Calculated properties

crystal; symmetry; theory; result
K2PbGeCl6; R3; r²SCAN+rVV10 shifted to the HSE06 gap; "n⊥c (λ = 589 nm) 1.98; refractive index n in the crystallographic c direction at λ = 589 nm 1.94"
CuClF10; P21/c; r²SCAN+rVV10 shifted to the HSE06 gap; "refractive index at 589 nm at 39° to the c axis 2.65; n (λ = 589 nm, E at 31° to a) 2.39; nb(589 nm) 2.64"
LiTl2RuCl6; P-3m1; r²SCAN+rVV10 shifted to the HSE06 gap; "n⊥c (λ = 589 nm) 2.22; refractive index n in the crystallographic c direction at λ = 589 nm 2.10"
PbIn2ThTe4; P2/m; r²SCAN+rVV10 shifted to the HSE06 gap; "nb(589 nm) 4.64; refractive index at 589 nm at 20° to the c axis 4.67; n (λ = 589 nm, E at 38° to a) 5.16"
K3UV2Se6; C2/m; r²SCAN+rVV10 shifted to the HSE06 gap; "nb(589 nm) 1.05; n (E ∥ a, λ = 589 nm) 1.16; refractive index n for 589 nm light polarised normal to (001) 2.35"
La2ZnO4; Pnma; r²SCAN shifted to the HSE06 gap; "n (E ∥ a, λ = 589 nm) 1.96; nb(589 nm) 1.96; refractive index n in the crystallographic c direction at λ = 589 nm 1.94"
Na3BN2; P21/c; r²SCAN shifted to the HSE06 gap; "refractive index at 589 nm at 3° to the c axis 1.72; nb(589 nm) 1.83; principal refractive index at 589 nm (axis close to the bc-plane normal) 1.89"
K2NaNpO5; Immm; r²SCAN shifted to the HSE06 gap; "n (E ∥ a, λ = 589 nm) 1.87; nb(589 nm) 1.89; refractive index n in the crystallographic c direction at λ = 589 nm 1.90"
BaInSb; P3m1; r²SCAN+rVV10 shifted to the HSE06 gap; "n⊥c (λ = 589 nm) 4.14; refractive index n in the crystallographic c direction at λ = 589 nm 3.51"
CsCmTe2; P63/mmc; r²SCAN+rVV10 shifted to the HSE06 gap; "n⊥c (λ = 589 nm) 3.03; refractive index n in the crystallographic c direction at λ = 589 nm 2.68"
SrNiC2; Amm2; r²SCAN shifted to the HSE06 gap; "n (E ∥ a, λ = 589 nm) 4.01; nb(589 nm) 4.81; refractive index n in the crystallographic c direction at λ = 589 nm 4.99"
C26H28O2S4; P-1; r²SCAN+rVV10 shifted to the HSE06 gap; "refractive index at 589 nm in a direction 21° from the b axis 0.97; refractive index at 589 nm at 26° to the c axis 1.61; n (λ = 589 nm, E at 39° to a) 2.24"
C19H16F4O; P-1; r²SCAN+rVV10 shifted to the HSE06 gap; "n (λ = 589 nm, E at 38° to a) 1.51; refractive index at 589 nm at 35° to the c axis 1.78; refractive index at 589 nm in a direction 42° from the b axis 2.33"
CaBiSe2F; P4/nmm; r²SCAN+rVV10 shifted to the HSE06 gap; "n⊥c (λ = 589 nm) 5.08; refractive index n in the crystallographic c direction at λ = 589 nm 3.24"
KNpF8; P4/nmm; r²SCAN shifted to the HSE06 gap+SOC; "n⊥c (λ = 589 nm) 1.98; refractive index n in the crystallographic c direction at λ = 589 nm 1.99"
VS3O9; Cc; r²SCAN+U shifted to the HSE06 gap; "refractive index at 589 nm at 4° to the c axis 0.00; nb(589 nm) 0.00; principal refractive index at 589 nm (axis close to the bc-plane normal) 1.58"
CsCdRuBr6; C2; r²SCAN+rVV10 shifted to the HSE06 gap; "refractive index at 589 nm normal to the bc plane 1.91; refractive index n in the crystallographic c direction at λ = 589 nm 2.22; nb(589 nm) 2.58"
GeNb(PO4)3; R3c; r²SCAN shifted to the HSE06 gap; "n⊥c (λ = 589 nm) 1.77; refractive index n in the crystallographic c direction at λ = 589 nm 1.75"
KLiCdH4; P63; r²SCAN shifted to the HSE06 gap; "n⊥c (λ = 589 nm) 1.77; refractive index n in the crystallographic c direction at λ = 589 nm 1.76"
Cs2NpNb3O12; R-3m; r²SCAN shifted to the HSE06 gap; "n⊥c (λ = 589 nm) 2.25; refractive index n in the crystallographic c direction at λ = 589 nm 2.20"
LuInO3; P63cm; r²SCAN shifted to the HSE06 gap; "n⊥c (λ = 589 nm) 2.00; refractive index n in the crystallographic c direction at λ = 589 nm 2.04"
Cs2RbLaBr6; P21/c; r²SCAN+rVV10 shifted to the HSE06 gap; "n (λ = 589 nm, E at 20° to a) 1.69; refractive index at 589 nm at 53° to the c axis 1.69; nb(589 nm) 1.70"
nickel(II) dicyanamide; P42/mnm; r²SCAN shifted to the HSE06 gap; "n⊥c (λ = 589 nm) 1.55; refractive index n in the crystallographic c direction at λ = 589 nm 2.03"
LiTl3Ce2S6; C2/m; r²SCAN+rVV10 shifted to the HSE06 gap; "nb(589 nm) 3.41; n (λ = 589 nm, E at 9° to a) 3.41; refractive index at 589 nm approximately along c* 3.45"